[WC] AlYCu2 (Fm-3m): atomic volume = 16.2 Å^3/atom
[SevenNet-l3i5+D3(BJ) (machine-learned potential)] In2Al3P5 (R3m), -0.75% biaxial strain in the (10-10) plane: E_strain = 1.086 meV atom⁻¹, ⟨σ∥⟩ (tension positive) = -1.054 GPa
[r2SCAN+D3(BJ)] 1T-ZrTe₂, -2% axial strain in the [112̄0] direction: length of lattice vector a = 3.975 angstrom, c lattice constant = 6.734 angstrom, density = 6.320 g/cm³, mean nearest-neighbour (NN) spacing = 2.892 angstrom, min. Te–1NN distance = 2.892 angstrom, distance from Te to its farthest first-shell neighbor = 2.906 angstrom [observed: unstrained ZrTe2 (P-3m1): density = 6.38 g/cm³; unstrained ZrTe2 (octahedral, P-3m1): a = 3.95, c = 6.63 Å (metal-rich sample)]
[r²SCAN] Cr₂Pd₃Pt₅ (Pm, #6), antiferromagnetic order between adjacent (001) planes: calculated bandgap energy = 0.00 eV
[r²SCAN] Be₂Hf (P6/mmm, #191), +0.75% axial strain in the [112̄0] direction: calculated bandgap energy = 0.00 eV
[optPBE-vdW] ScZn₄As₂ (P4₂/mnm, #136): density of states N(E) averaged over approximately EF ± 0.4 eV = 0.472 states/eV per atom
[HSE06+D3] As₂Se₃ (C2/m, #12), at a pressure of 1.5 GPa: electron effective mass = 0.16 m0 [observed: As2Se3 (phase not stated) at ambient pressure: electron mass = 0.36 m_e]
[PBEsol+DMFT] MnRh₂Pt₆ (C2/m, #12) (remark: not the ground state): calculated bandgap energy = 0.00 eV
[r²SCAN] W₂Zr₃C₅ (R3̄m, #166): density = 9.791 g/cm³, mean nearest-neighbour (NN) spacing = 2.260 angstrom, length of lattice vector a = 3.241 angstrom, c lattice constant = 39.22 angstrom, average distance from the Zr site to its 6 nearest neighbors = 2.329 angstrom
[PBEsol] CaAgCl6 (R-3m): density of states N(E) averaged over approximately EF ± 0.2 eV = 0.251 states/eV per atom
[HSE06] CaBiTe₂Br (C2/m, #12): calculated bandgap energy = 1.87 eV
[MS2] Mg₂LuAu₂Ga₂ (R3̄m, #166): density of states N(E) averaged over approximately EF ± 0.2 eV = 0.433 states/eV per atom
[HSE06+D3(BJ)] C10H8N2S (P-1), at 1.5 GPa (remark: without LO-TO splitting): top zone-centre optical mode = 3265 cm^-1
[r²SCAN] Ag₁₂Ga₃Sn (P4/mmm, #123): density = 9.663 g/cm³, mean nearest-neighbour (NN) spacing = 2.878 angstrom, length of lattice vector a = 4.111 angstrom, c lattice constant = 16.50 angstrom, average distance from the Ga site to its 12 nearest neighbors = 2.888 angstrom
[PBEsol] CsNaI₂O₆ (Pm, #6): E_form = -1.04 eV atom⁻¹
[PBEsol] Mg3ZnN2O (P4/mmm): lowest optical-branch frequency at the BZ center (negative for an imaginary mode) = 151.9 cm^-1